Calculations on Mn3Pt5 (P2/m) (-0.5% biaxial strain in the (001) plane) with HSE06 yield an electronic density of states near the Fermi level (within about 0.4 eV) of 0.360 states/eV per atom and a highest spin moment of any atom of 4.290 Bohr magnetons.